DFT results

r²SCAN predicts that Tc_Zr in monoclinic ZrO2 (spin magnetic moments of 2 and 1 μB in charge states -3 and -4, respectively, metastable in charge state -3) (remark: one charge is never the lowest (negative U); the carrier changes its orbital on the way; one vibration describes it poorly; the host also self-traps holes; from an extrapolated curve; such barriers missed their lab check, and real ones can be far lower) has a Marcus capture barrier (hole capture at charge -4) of 0.99 eV.
r²SCAN gives Ta_Hf-N_O in HfO2 (Pca21, No. 29) (charge 0, at a 4-fold site of O, C1 symmetry, local vibrational mode: the only one) (remark: its lab check passed, but had no case like this; may lie within the host's longitudinal optical band) an isotope shift of the harmonic wavenumber (¹⁸O in place of ¹⁶O at an O 2.49 Å from the defect's N) of -6.3 cm-1.
detailed balance with unit sticking on r2SCAN+rVV10//rev-vdW-DF2 predicts that SiI3N(CH3)2/C54-TiSi2(131) (Si/Ti-terminated, axis convention a < b < c) (remark: the same calculation in rev-vdW-DF2 missed its lab check on binding energies; an adsorbed state has a lower form, perhaps behind a barrier; some starts fell apart, so it may be short-lived) has a log10 of the desorption rate constant in s⁻¹ (200 °C) of -0.2, a log10 of the desorption rate constant in s⁻¹ (300 °C) of 2.9 and a log10 of the desorption rate constant in s⁻¹ (400 °C) of 5.1.
r2SCAN+rVV10 on rev-vdW-DF2 geometries predicts that an ordered monolayer of the sulfonic acid C10H5F17O3S (R-SO3H → RSO3* + H*, R = 1H,1H,2H,2H-perfluorodecyl, H* on a surface anion) on adsorbate-free AlN(10-10) (2.16 molecules/nm², 1 per cell) (remark: this kind of calculation missed its lab check; such changes were mostly too negative) has a change in work function on coating (the step in the vacuum level, with no band bending) of -0.45 eV.